First-principles data

r²SCAN predicts that CaSiTeO<sub>6</sub> (#149) (remark: doubtful) has a c-axis κ<sub>lat</sub> at 300 K of 5.899 W/(m·K).
r²SCAN gives Ga5P3Sb2 (R3m) (remark: doubtful) a c-axis κ<sub>lat</sub> at 300 K of 14.54 W/(m·K).
r²SCAN predicts that ordered Cd<sub>0.8</sub>Zn<sub>0.2</sub>Se<sub>0.2</sub>Te<sub>0.8</sub> (#160) (remark: doubtful: two programs disagree under PBEsol) has a c-axis κ<sub>lat</sub> at 300 K of 4.007 W/(m·K).
r²SCAN gives HgZn<sub>5</sub>S<sub>5</sub>Se (#156) (remark: doubtful) a c-axis κ<sub>lat</sub> at 300 K of 0.985 W/(m·K).
r2SCAN+D3(BJ) predicts that SbSeBr (#156) (remark: doubtful) has a c-axis κ<sub>lat</sub> at 300 K of 0.677 W/(m·K).
GGA-PBEsol gives SnGe<sub>2</sub> (#141) (remark: doubtful; metallic, and in good metals electrons carry most of the heat; the lattice part leaves out scattering by electrons, so may be too high) a c-axis κ<sub>lat</sub> at 300 K of 19.36 W/(m·K).
r²SCAN predicts that trigonal Mg<sub>3</sub>Sb<sub>2</sub> (+1.5% uniaxial strain along [0001]) (remark: doubtful) has a c-axis κ<sub>lat</sub> at 300 K of 1.381 W/(m·K). In the lab, Mg3Sb2 (P-3m1) shows a thermal conductivity of 1.4 W/(m K) (300 K, lattice part, p-type, approximate).
r²SCAN predicts that BaMg2As2 (I4/mmm) (remark: doubtful) has a c-axis κ<sub>lat</sub> at 300 K of 1.601 W/(m·K).